Q: What does LDA give for PbHgTe2 in P3m1, no. 156 (remark: doubtful: the gap is so narrow that the bands may be inverted)?
A: The electron band mass is 0.26 m₀.

Task: estimate the LDA result for Na4SnS4 (sodium orthothiostannate) in P-42_1c, no. 114 (-2% uniaxial strain along [110]).
Answer: electron band mass 0.28 m₀

Task: estimate the PBE+D3(BJ) result for BiLiOS in P4/nmm, no. 129.
Answer: electron band mass 0.28 m₀

Task: estimate the r2SCAN result for Au3TaS2Te2 in Cmm2, no. 35 (-2.4% biaxial strain in the (010) plane).
Answer: electron band mass 0.26 m₀

Task: estimate the PBEsol result for SrCaHfTiO6 in F-43m, no. 216 (on the lattice of SrCaHfZrO6).
Answer: electron band mass 0.67 m₀

Q: What does PBE+D3 give for CsSrI3 (cesium strontium iodide) in Pm-3m, no. 221?
A: The electron band mass is 0.34 m₀.

Task: estimate the r2SCAN+D3(BJ) result for Al2Ga6Te3Se3S2 in Pm, no. 6 (at 4.5 GPa).
Answer: electron band mass 0.50 m₀

Q: What does PBE give for AgNbWO6 in R3, no. 146?
A: The electron band mass is 0.93 m₀.